{"formula": "tetragonal Ga4GeSb2Te", "sg": "I-4", "case": "temperature: 300", "xc": "Boltzmann equation in r²SCAN+rVV10", "mean lattice thermal conductivity at 300 K by the Boltzmann equation in r2SCAN [W/(m K)]": 13.40, "lattice thermal conductivity in its worst direction at 300 K by the Boltzmann equation in r2SCAN [W/(m K)]": 12.05, "ratio of the best direction's lattice thermal conductivity to the worst's at 300 K by the Boltzmann equation in r2SCAN": 1.17, "mean width of the phonons, as a share of their frequency, at 300 K by the Boltzmann equation in r2SCAN [%]": 0.75, "share of the lattice thermal conductivity that is tunnelling between modes at 300 K by the Boltzmann equation in r2SCAN [%]": 0.64}
{"formula": "tetragonal Nb4N3", "xc": "r2SCAN meta-GGA", "density [g/cm³]": 8.25, "energy above competing phases [meV/atom]": 79, "cohesive energy [eV/atom]": 6.85, "states at Fermi level [per eV per atom]": 0.35, "observed": "NbN0.75 (alloy, tetragonal, I4/mmm): density 8.32 g/cm³ (300 K, 42.9 at.% N)"}
{"formula": "tetragonal Mg4NiIn", "sg": "P4/mmm", "case": "spin-orbit: if heavy", "xc": "r2SCAN meta-GGA", "resistivity at 300 K of a square wire 8 nm wide in r2SCAN, with any correction for spin-orbit coupling [μΩ cm]": 14.1}
{"formula": "Mg3In2Se6", "sg": "R-3m", "case": "temperature: 600, bands: hse06, carriers: electrons, doping: 19", "xc": "r²SCAN's bands fitted to HSE06's (with spin-orbit coupling)", "band gap of the bands used, in HSE06 with spin-orbit coupling [eV]": 1.44}
{"formula": "defect chalcopyrite MnGa2Se4", "xc": "HSE06, on the structure from r²SCAN+rVV10", "electronic permittivity": 6.23}
{"formula": "orthorhombic Cu2ZnSiS4", "sg": "Pmn21", "xc": "DD-RSH-CAM with spin-orbit coupling", "theoretical band gap [eV]": 3.33, "observed": "band gap 3.04 eV (orthorhombic, wurtzite-derived)"}
{"formula": "monoclinic Y4Mg3Ir2", "sg": "P2/m", "xc": "phonons alone in r²SCAN, at 300 K", "mean free path of electrons at 300 K in r2SCAN [nm]": 4.1}
{"formula": "monoclinic Cu2HgSiSeS3", "sg": "Cm", "xc": "r²SCAN+rVV10", "shear modulus [GPa]": 28, "Young's modulus [GPa]": 76}
{"formula": "La4InSb2", "sg": "I-42d", "xc": "r²SCAN+rVV10", "volume [Å³/atom]": 32.9}
{"formula": "diamond cubic Si", "sg": "Fd-3m", "xc": "HSE06+D3", "magnetic moment [μB/atom]": 0.00}
{"formula": "L12 Fe3Al", "xc": "DFT (PBEsol)", "mean spin polarisation of a current that phonons alone scatter [%]": 47, "largest spin polarisation along any direction of a current that phonons alone scatter [%]": 47, "size of the mean spin polarisation of a current that phonons alone scatter [%]": 47, "phonon-limited resistivity at 300 K along the best direction [μΩ cm]": 19.47}
{"formula": "hexagonal CsPrS2 (0001) surface", "sg": "P63/mmc", "xc": "r²SCAN+rVV10", "remark": "may be polar", "surface energy [J/m2]": 1.27}
{"formula": "rhombohedral Ti8O13", "sg": "R-3", "xc": "r²SCAN+rVV10", "formation energy [eV/atom]": -3.23}
{"formula": "Ag2SnTe2Se", "sg": "Cmc21", "xc": "r²SCAN+rVV10", "magnetic moment [μB/atom]": 0.00}
{"formula": "orthorhombic ordered Hg0.75Cd0.25Se", "sg": "Pmn21", "xc": "r²SCAN+rVV10", "magnetic moment [μB/atom]": 0.00}
{"formula": "sigma-Nb2Pt", "xc": "r2SCAN meta-GGA", "shear modulus [GPa]": 107, "Young's modulus [GPa]": 277}
{"formula": "trigonal MoAlSi (11-20) surface", "sg": "P3212", "xc": "r2SCAN meta-GGA", "surface energy [J/m2]": 2.26}
{"formula": "orthorhombic Ba5Sb4", "sg": "Cmce", "xc": "r2SCAN meta-GGA", "magnetic moment [μB/atom]": 0.00}
{"formula": "rhombohedral TaBSe", "sg": "R-3m", "xc": "r²SCAN+rVV10", "formation energy [eV/atom]": -0.88}
{"formula": "NiAs-type PdSb", "xc": "DFT (PBEsol)", "magnetic moment [μB/atom]": 0.00}
{"formula": "orthorhombic PrRhIn4", "sg": "Cmcm", "xc": "r²SCAN+rVV10", "volume [Å³/atom]": 23.0}
{"formula": "monoclinic Pr2C2H", "sg": "C2/m", "xc": "r2SCAN meta-GGA", "volume [Å³/atom]": 17.4}
{"formula": "orthorhombic Lu2Ir3Si5", "sg": "Ibam", "xc": "r²SCAN with the coupling to phonons", "Sommerfeld coefficient γ in r2SCAN [mJ/(mol K²)]": 10.88}
{"formula": "tetragonal Y4HfN4", "sg": "I4/m", "xc": "r2SCAN meta-GGA", "magnetic moment [μB/atom]": 0.00}